Simulation summary

an isolated neutral N–Sn atom pair (lowest electronic state found, spin-unrestricted) was studied in scalar-relativistic r²SCAN, where its ⟨S**2⟩ at r = 1 Å equals 0.75, its ⟨S**2⟩ at r = 1.1 Å equals 0.76, its ⟨S**2⟩ at r = 1.2 Å equals 0.76, its ⟨S**2⟩ at r = 1.3 Å equals 0.76, its ⟨S**2⟩ at r = 1.4 Å equals 0.76 and its ⟨S**2⟩ at r = 1.5 Å equals 0.76.

Within r²SCAN on r²SCAN+rVV10 geometries, Al in place of Hf at the 180° domain wall on (010) in polar orthorhombic (Pca21) HfO2 (with the tetragonal pattern kept and the polar layers in register, charge -1, defect at (0, 0, 0) of the non-polar parent's cell, one defect per 53 Å² of wall) (remark: not checked against measurements; the wall slides freely from some places; uncorrected for its images' field, which can attract the wall) is found to have a defect–wall interaction energy, with attraction counted as positive of 0.325 eV.

An F atom (in C4F5; bonded to C; F-C 1.40 Å) of reacted hexafluorobutadiene (split into C4F5 (on Ni and Si) and F (on Si)) on bare NiSi(010), in the setting Pnma, whose b is the shortest axis (coverage 0.89 per nm²) was studied in RPBE ΔSCF on r²SCAN+rVV10 geometries (remark: its lab check passed, but had no case like this; the thin slab distorts; the surface is metastable, as it has a lower form; other products may be lower), where its F 1s core-level binding energy (CLBE, Fermi-level reference, aligned to one measured peak) equals 684.99 eV.

Within r²SCAN + Landauer transport, the CsCl-type RhAl(110) / about 10 Å of melt-quenched TaN / CsCl-type RhAl(110) junction (the lowest in energy of 3 small samples, listed from the bottom up, close-packed rows parallel) (remark: this method missed its lab check on sharp joins of pure metals; a learned potential made the glass) is found to have an AR of 10.5 fΩ m², a mean electron reflection probability of 81.4 % and a conductance per area from the Landauer formula of 0.07729 ×10¹⁵ S/m².

The reaction N-[C3H7Cl2Si]* + Ru(EtCp)2 → N-Ru(EtCp)* + [C3H7Cl2Si]EtCp (Ru(EtCp)2 = bis(ethylcyclopentadienyl)ruthenium) at a full inhibitor layer of trichloro(propyl)silane (bound by Si(nPr)Cl3 + H* → SiC3H7Cl2* + HCl; 2.6 per nm²), less one molecule per cell, on amorphous Si3N4 with 4.3 NH2 and 4.3 NH per nm² (1.16 nm² cell, gas at 10 Pa) was studied in transition-state theory on r²SCAN+rVV10 (remark: not checked against measurements; a spectator ligand has slipped on or left its metal; from a constrained structure, not a true saddle; its edge-sharing tetrahedra may be unusually reactive; one patch of a glass that a learned potential made; the slab has a lower form; with estimated vibrations), where its log10 of the first-order pre-exponential factor for reaction of the adsorbed species in s⁻¹ at 250 °C equals 12.9 and its decadic logarithm of the rate coefficient in s⁻¹ for reaction out of the adsorbed state at 250 °C equals -22.7.

Within r²SCAN+rVV10, EtCOOH adsorbed on bare W(110) (coverage 0.88 per nm², intact) is found to have a shortest bond from adsorbate O to surface W of 2.11 Å, a shortest bond from adsorbate C to surface W of 2.20 Å and a largest change in C–O bond distance upon adsorption of 0.246 Å.

CCC adsorbed on Al-terminated θ-CuAl2(001) was studied in rev-vdW-DF2 (remark: the surface itself rearranges), where its shortest C–Al bond length between adsorbate and surface equals 1.99 Å and its d(C–C) in the adsorbate equals 1.32 Å.

Within HSE06-D3(BJ)//r²SCAN+rVV10, the reaction Si3H8(g) → Si2H5* + SiH3* (dissociative adsorption) at two neighbouring rebonded atoms at a step's foot (bare Si and bare Si) on Si(001)-(2×1) with SB steps having rebonded edges and H passivation away from the reaction site (4.73 nm² cell) (remark: not checked against measurements) is found to have an E_ads of the unreacted molecule (negative = bound) of -0.81 eV and an overall reaction energy, from the separated reactants to the product of -3.10 eV.

AlN [P63mc] (wurtzite structure, under a constant hydrostatic pressure of 4 GPa, in tension along [0001], other stresses relaxed, stress and strain counted from the hydrostatic state) was studied in r2SCAN, where its Al-N bond length (most elongated bond of this type) under a tensile strain of 0% equals 1.887 Å, its Al-N bond length (most elongated bond of this type) under a tensile strain of 1% equals 1.895 Å, its Al-N bond length (most elongated bond of this type) under a tensile strain of 2.5% equals 1.909 Å, its Al-N bond length (most elongated bond of this type) under a tensile strain of 5% equals 1.937 Å, its Al-N bond length (most elongated bond of this type) under a tensile strain of 7.5% equals 1.972 Å and its Al-N bond length (most elongated bond of this type) under a tensile strain of 10% equals 2.014 Å.

the gas-phase protolysis Si(CH3)3(N(CH3)2) + HCl → SiCl(CH3)3 + HN(CH3)2 was studied in PW6B95-D3(BJ)//ωB97X-D3(BJ) (remark: the same calculation in ωB97M-V missed its lab check on activation energies), where its activation enthalpy at 298 K relative to the separated reactants on the singlet surface equals 7.9 kJ/mol.

Within HSE06 on r²SCAN+rVV10 geometries, a bilayer of GaSe-type Ga2SSe (Se-Ga-Ga-S from the bottom) on H-MoTe2 in AbA CbbC stacking (sites lettered from the bottom, anions in capitals, strained to a common lattice) (remark: not checked against measurements) is found to have a VB edge position at K relative to E_vac on the upper side of -5.444 eV, a fraction of the VBM probability density in layer 1 from the bottom of 100 %, a fraction of the VBM probability density in layer 2 from the bottom of 0.00 %, a CB edge position (K point) vs. top vacuum level of -4.109 eV, a contribution of layer 1 from the bottom to the conduction band minimum of 100 % and a contribution of layer 2 from the bottom to the conduction band minimum of 0.00 %.

The reaction [C2H3O2]* + Mo(PhEt)2 → [C2H3O2]Mo(PhEt)* + PhEt (Mo(PhEt)2 = bis(ethylbenzene)molybdenum) at a full inhibitor layer of acetic acid (bound by AcOH → C2H3O2* + ½ H2; 5.6 per nm²) on bare TiN(100) (1.78 nm² cell) was studied in optB88-vdW//r²SCAN+rVV10 (remark: not checked against measurements), where its reaction energy to the adsorbed products, relative to the separated reactants equals 1.35 eV and its reaction energy to the fully separated products, referenced to the separated reactants equals 1.96 eV.

Substitutional Sb on the Ge site at the Lomer dislocation core in Ge [Fd-3m, No. 227] (Burgers vector 1/2⟨110⟩, line along ⟨110⟩, glide plane (001), core structure: 5/7 ring, one defect per 16.1 Å of line) was studied in HSE06 on r²SCAN geometries (remark: the same calculation in r2SCAN missed its lab check in Si; an electronic state is unsure; the crystal between the cell's cores is strongly sheared), where its defect–dislocation interaction energy, attraction counted as positive, Fermi energy 0.05 eV above the valence band edge equals 0.35 eV and its defect–dislocation interaction energy, attraction counted as positive, Fermi energy 0.14 eV above the valence band edge equals 0.35 eV.

Within optB86b-vdW on r²SCAN geometries, interstitial ruthenium (Ru_i) diffusion in Nb4N3 [I4/mmm, No. 139] (remark: not checked against measurements) is found to have an activation energy for migration in three dimensions of 3.53 eV and an E_sol of Ru at the highest saddle point (μ_Ru = E_bulk) of 8.62 eV.

Within r²SCAN+rVV10, Ta(NMe2)5 adsorbed on amorphous HfO2 with 6.7 OH per nm² (coverage 0.84 per nm², intact) (remark: one small patch, and a learned potential made the glass; a bond of the surface opens) is found to have a Bader net charge on the adsorbed molecule or its fragments of 0.02 e and an adsorption-induced vacuum level shift of -0.46 eV.

polar orthorhombic HfO2 (space group Pca2_1) with 6.25% of the cations replaced by Sc and 6.25% by Ta (stress-free, one quasi-random Hf28Sc2Ta2O64 cell) was studied in LDA (remark: not checked against measurements), where its unit-cell dimension a equals 5.173 Å, its unit-cell edge b equals 4.965 Å and its cell length c equals 4.988 Å.